Calculated properties

AgGa3As2Se2 [No. 115], selenium-site nitrogen (N_Se), Δμ at the growth limit of lowest defect ΔHf
functional: r2SCAN with HSE06 band edges
formation energy with Fermi level at valence band top (charge 0): 2.96 eV
formation energy with Fermi level at valence band top (charge -1): 3.13 eV

2H-silver ferrite, (10-11) facet, terminated by half a layer of Fe over O, from the bulk band edges
functional: r2SCAN+U
ionization energy: 4.84 eV

wurtzite aluminum nitride [No. 186], pair made of aluminum-site zinc and aluminum-site silicon (Zn_Al–Si_Al)
functional: DFT (r2SCAN)
lowest energy found relative to the nearest pair (charge 0, 4.37 Å apart): 0.24 eV

Mg4CdS5 [No. 119], missing cadmium atom (v_Cd), Δμ at the growth limit of lowest defect ΔHf
functional: r2SCAN with HSE06 band edges
formation energy with Fermi level in mid gap: 2.06 eV